At the r2SCAN meta-GGA level, monoclinic Li3NbS8Zn4 [P2] shows an E_f of -1.08 eV atom⁻¹. According to HSE06+D3, monoclinic Mo7S62Se4W2 [C2] has an E_f of -0.30 eV atom⁻¹. According to r2SCAN meta-GGA, tetragonal BCo14Th2 [P42/mnm] has an E_f of -0.11 eV atom⁻¹. According to r2SCAN meta-GGA, orthorhombic CoSi4Tc3Th2 [Ibam] has an E_f of -0.72 eV atom⁻¹.